Simulation summary

- AlSc<sub>2</sub>Zn in P4/mmm: PBEsol calculated density 4.107 g/cm3, average nearest-neighbor distance 2.866 Å, cell parameter a 3.298 Å, c 6.778 Å, average distance from the Sc site to its 12 nearest neighbors 3.019 Å
- AgGaHg<sub>2</sub>S<sub>4</sub> in Pmn2<sub>1</sub>: B3LYP calculated energy band gap 1.6 eV
- Ca<sub>3</sub>S<sub>2</sub>Se in P-6m2: PBEsol m<sub>h</sub>* (harmonic average over directions) 0.668 m0
- CdPbS<sub>2</sub> in P4/mmm, external pressure of 4 GPa: PBEsol density of states N(E) averaged over approximately E<sub>F</sub> ± 0.2 eV 0.140 states/eV per atom
- CdSSnTe in R3m: PBE (remark: doubtful: the gap is so narrow that the bands may be inverted) m<sub>h</sub>* (harmonic average over directions) 0.433 m0
- calcium fluoride in Fm-3m, -1.5% uniaxial strain parallel to [110]: r2SCAN calculated energy band gap 8.0 eV [measured: unstrained CaF2 (Fm-3m): band gap 12.6 eV]
- AlGaPSb in Pmm2: LDA (remark: without LO-TO splitting) highest phonon wavenumber at q = 0 (without LO–TO splitting) 403 1/cm
- AuGaSSe in Cm, (001) biaxial strain, ε = -0.5%: r2SCAN+D3(BJ) V/N 22 Å³/atom
- CdSe<sub>2</sub>Zn in Pmc2<sub>1</sub>: PBE+D3 formation energy -0.6 eV/atom
- ZrWTaC3 in P3m1: PBEsol formation energy -0.5 eV/atom
- PdPt5Ge3 in Amm2, at 8 GPa: PBE density of states N(E) averaged over approximately E<sub>F</sub> ± 0.2 eV 0.218 states/eV per atom
- MnO<sub>8</sub>RbW<sub>2</sub> in C2/c: PBE+U net spin moment 0.3 Bohr magnetons per atom